Simulation summary

1. freestanding ZrO2 membrane with (101) faces and 4 cation layers, derived from the polar oIII polymorph (Pca2_1), polar axis along c, 1×2 supercell, 1 O²⁻ transferred from the negative to the positive surface per 74 Å²: r²SCAN+rVV10 (remark: not checked against measurements; it may have no barrier to the lower form; only metastable) polar displacement in the middle of the film as a fraction of the bulk value, along the bulk displacement direction 128 %, magnitude of the in-plane cation off-centering relative to the anions at the slab center 0.237 angstrom, polar shift of the cation sublattice against the anion sublattice at the slab center, toward the positive face 0.288 angstrom
2. suspended 5-cation-layer-thick membrane cut parallel to the (110) plane of polar orthorhombic HfO2 (Pmn2_1), 3.4 × 5.1 × 3.8 Å cell setting, +3% equibiaxial strain, adsorbate-free: r²SCAN+rVV10 (remark: not checked against measurements) polar displacement in the middle of the film as a fraction of the bulk value, along the bulk displacement direction 102 %, magnitude of the in-plane cation off-centering relative to the anions at the slab center 0.345 angstrom, magnitude of the out-of-plane cation–anion polar displacement at the film center 0.000 angstrom
3. freestanding Hf0.5Zr0.5O2 membrane with (110) faces and 8 cation layers, derived from the polar oIII polymorph (Pca2_1), c-axis polarization, alternating hafnium and zirconium planes, uncovered surfaces: r²SCAN+rVV10 (remark: not checked against measurements) polar displacement in the middle of the film as a fraction of the bulk value, along the bulk displacement direction 97 %, magnitude of the in-plane cation off-centering relative to the anions at the slab center 0.281 angstrom, magnitude of the out-of-plane cation–anion polar displacement at the film center 0.000 angstrom